Computed values

| formula | system | method | remark | result |
|---|---|---|---|---|
| Ga-on-Hf substitutional defect near the amorphous HfO₂/amorphous In₃GaZn₂O₈ heterointerface | 0.1 Å into the amorphous In3GaZn2O8 from interface 1, at a site bonded to 6 O, Fermi level at the VBM of amorphous In3GaZn2O8, against α-Ga and hcp Hf | HISS | one site in one model; a hybrid's energy for a metal is a doubtful reference; not checked against measurements | ΔH_f (q = +1) 5.19 eV; ΔH_f (q = 0) 7.38 eV; ΔH_f (q = -1) 8.71 eV |
| gaseous SnMe3(OSiH3) | name: trimethyl(siloxo)tin | binary-encounter-Bethe (BEB) theory on G0W0 levels//ωB97X-D3(BJ) | this method missed its lab check | σ_max (total electron-impact ionization) 19.5 Å² |
| amorphous SiO2 on amorphous InGaZnO4 | O atom (bonded to 1 H at 0.97 Å, 1 Zn at 2.12 Å and 2 In at 2.16 to 2.26 Å; bonded to the added H; 2.1 Å into the amorphous InGaZnO4 from the interface) at a Ga vacancy with added 2 H (charge +1; 2.1 Å into the amorphous InGaZnO4 from the interface) in a stack | r2SCAN ΔSCF on HSE06 geometries | atoms' shifts narrowly missed their lab check; one small model of the interface; includes a wider rearrangement of the stack; an unsure alignment; atoms move off their sites | ΔE_B(O 1s) relative to the same atom in the defect-free system 1.81 eV |
| fluorinated monoclinic HfO₂(1̄11) with a surface F density of 18.3 × 10¹⁴ cm⁻² | O atom (bonded to H and O) of intact adsorbed H2O2, 0.76 nm⁻² coverage | r2SCAN ΔSCF on r2SCAN+rVV10 geometries | not checked against measurements; the surface is metastable, as it has a lower form; a bond of the surface opens | initial-state effect on the oxygen 1s binding-energy shift with respect to O bound to H and O in gas-phase H₂O₂ 2.36 eV |